Computed values

cubic Ta₄GeC₃ in P4̄3m by revTPSS -> near-Fermi-level density of states (DOS, window half-width ≈ 0.2 eV) 0.363 states/eV per atom
orthorhombic AlC₂N in P222₁ by rSCAN (remark: doubtful: it includes the strain energy of another functional's geometry) -> enthalpy of formation 0.34 eV per atom
Li2CoCl4 in Cmmm, +1.6% uniaxial strain along [100], other dimensions held by PET-OMat-S (machine-learned potential) (remark: without LO-TO splitting) -> highest optical phonon frequency at Γ 321 cm⁻¹
tetragonal Ti₂CSe₂ in I4/mmm by r²SCAN+rVV10 -> minimum optical phonon frequency ω_min at the Γ point (imaginary modes negative) 138.7 cm⁻¹